Computed values

[HSE06-D3(BJ)//r²SCAN+rVV10 with a CCSD(T) cluster correction] β-Si3N4(0001) with 6.0 NH2 and 6.0 NH per nm², reaction N-SiH2(NHtBu)* + H → N-SiH(NHtBu)* + H2 (hydrogen abstraction by a radical; following N-H* + SiH2(NHtBu)2 → N-SiH2(NHtBu)* + tBuNH2; the grafted Si is bonded to one NH of the surface), 1.50 nm² cell (remark: not checked against measurements): energy of reaction ΔEr (reactants and products both separated) = -0.50 eV, net energy change for adsorption plus surface reaction, starting from separated reactants and excluding product desorption = -0.55 eV, desorption energy E_des of the gaseous product = 0.05 eV
[optB88-vdW//rev-vdW-DF2] the reaction CH2NH2* → CH2* + NH2* on Al/Ru-terminated RuAl(110) (remark: not checked against measurements): ΔE_rxn (species adsorbed separately) = -0.24 eV